Computed values

With PBE, we obtain for Ta3Nb3Pb2 (R32) (+2.4% biaxial strain in the (0001) plane, other dimensions held) a density of states within about 0.2 eV of the Fermi energy of 1.055 states/eV per atom, an energy difference ΔE with respect to the unstrained lattice of 19.88 meV per atom and an average in-plane normal stress (+ tensile, − compressive) of 6.969 GPa.
With PBE, we obtain for Sc4CrB3 (P63/mmc) a mean atomic volume of 16.7 A^3/atom.
Calculations on Pb₂ZrSnO₆ (Amm2) with PBEsol yield a mean atomic volume of 14.1 A^3/atom.
With MS2, we obtain for SiGe (P3m1) a theoretical energy band gap of 0.80 eV. In the lab, Si0.5Ge0.5 (alloy, amorphous) shows an optical gap of 1.45 eV (film, hydrogenated a-Si,Ge:H, about 50 at.% Ge, glow discharge, Tauc plot).
Calculations on MgPbSSe (R3m) with PBEsol (remark: without LO-TO splitting) yield a highest Γ-point phonon frequency of 235 cm-1.
With PBEsol, we obtain for Hf₂Ta₃WC₆ (Cm) ((001) in-plane biaxial strain of +2%) a density of states within about 0.4 eV of the Fermi energy of 0.316 states/eV per atom.
Calculations on Na2SrSiS4 (I-4) with PET-MAD-S 1.6 (machine-learned potential) yield a relative energy E_rel (reference: I4̄2m ordering) of 81.50 meV per atom.
With r2SCAN, we obtain for Ga₃N₂P (P6₃mc) a density of states within about 0.4 eV of the Fermi energy of 0.050 states/eV per atom.